DFT results

Ti-doped polar orthorhombic ZrO2 (Pca2₁) with Ti on 6.25% of cation sites, ε = +1% (biaxial), (001) film, Zr30Ti2O64 SQS supercell, uniform P reversal, spacer and polar layers trading places by LDA (remark: not checked against measurements) -> switching barrier Eb 24.0 meV per formula unit, ΔE(reversed − initial), same dopant site occupancy 0.0 meV per formula unit, Ps along c (ΔP/2) 52.6 μC/cm²
antipolar orthorhombic (Pbca) HfO2 with Se on 6.25% of the anion sites, stress-free, Hf32O60Se4 cell by r2SCAN (remark: not checked against measurements) -> shortest edge length of the pseudo-cubic unit cell 5.083 Å, intermediate axis length of the pseudocubic unit cell 5.141 Å, longest cell edge in the pseudocubic setting 5.328 Å
4H-silicon carbide, Fe interstitial, 4H polytype, charge +1, spin 3/2, about C3v symmetry, nucleus: Si with 4 C at 1.86 to 1.88 Å, 3.93 Å from the atom with the most spin, mean of 3 alike by PBEsol on HSE06 geometries (remark: the isotropic part lacks core polarization) -> isotropic ²⁹Si hyperfine parameter A_iso -11.6 MHz, axial spin-dipolar term b of the ²⁹Si A-tensor (A∥ = a_iso + 2b) -1.45 MHz
gas-phase reaction Ti(iBu)(NMe2)3 → TiH(NMe2)3 + Me2C=CH2 by PBE0-D3(BJ) (remark: not checked against measurements) -> enthalpy of activation at 298 K (one step) 137.4 kJ mol⁻¹, entropy of activation at 298 K and 1 bar (one step) -7 J/(mol K)
the gas-phase dissociative electron attachment e⁻ + IrOCl → IrCl⁻ + O by PBE0-D3(BJ)//ωB97X-D3(BJ) (remark: not checked against measurements; a ground state's spin is unsure) -> 0 K thermochemical limit for the reaction 3.23 eV
As on Ga's site near the interface of Al2O3 on As-terminated In0.5Ga0.5As(001), interface 1 (Al2O3 on the upper As-terminated In0.5Ga0.5As(001) face), 8.3 Å into the In0.5Ga0.5As by HISS (remark: one site in one model; the same calculation in HSE06 missed its lab check) -> thermodynamic charge transition level ε(+2/+1) referenced to the In0.5Ga0.5As valence band maximum 0.38 eV, thermodynamic charge transition level ε(+1/0) referenced to the In0.5Ga0.5As valence band maximum 0.64 eV
non-crystalline In–Ga–Zn oxide with [In]:[Ga]:[Zn] = 1:1:2, O atom (bonded to 1 In, 1 Ga and 1 Zn; 3.51 Å from the defect) at interstitial H (charge +1; as a hydroxyl; nearest metals Ga at 2.4 Å, Ga at 2.6 Å, In at 2.8 Å, Zn at 3.1 Å and In at 3.3 Å) by r2SCAN (remark: such values missed their lab check; a learned potential made the glass) -> ¹⁷O quadrupole coupling constant (C_Q) 5.67 MHz, EFG asymmetry parameter η 0.59
gaseous MoCp(NH2), name: amido(cyclopentadienyl)molybdenum by r²SCAN-D4//ωB97X-D3(BJ) (remark: the singlet is spin-contaminated, so the true gap is probably about twice this) -> ΔE_elec(singlet − triplet) 0.24 eV
clean Cu(100), etch step HCl(g) → Cl (on 4 Cu) + H (on 2 Cu) (HCl breaking its H-Cl bond), A = 1.01 nm² per surface cell by r²SCAN+rVV10 -> interatomic Cl-H distance in the activated complex (bond cleaved by the reaction) 1.46 Å, lower bound on the imaginary-mode wavenumber of the transition state 229 1/cm
defect complex of an oxygen vacancy and an added nitrogen atom near the a-Al2O3/a-InGaZn4O7 heterointerface, d_int = 0.7 Å (in a-Al2O3, from interface #1) by TASK (remark: one site in one model; one charge is only metastable; the glass itself may hold the carrier; the same calculation in HSE06 missed its lab check) -> defect level (+1/0) above EV of a-InGaZn4O7 -0.65 eV
ionization equilibrium C6H6O3 ⇌ H⁺ + C6H5O3⁻ (aqueous), ligand, in any protonation state: maltolate by DLPNO-CCSD(T)/CBS//B3LYP-D4 plus ωB97M-V/SMD solvation with no outer waters and a literature proton hydration energy (remark: the same calculation in ωB97M-V/SMD missed its lab check; the method's mean absolute error on like measurements is 3.2 log units) -> negative base-10 logarithm of the acid dissociation constant at 25 °C 14.9
Ru in P63/mmc, step along [0001] on the (10-10) surface, unreconstructed, terrace ending in a close pair of planes, one layer high, from the vicinal (6-1-50) surface with terraces 14.8 Å wide, second lowest-energy edge termination in PBEsol, whose least coordinated atom is Ru with 5 neighbours by PBEsol (remark: the same calculation in r2SCAN+rVV10 missed its lab check) -> energy to form one repeat length of step edge 1150 meV, formation energy per unit length of step edge 271.4 meV/Å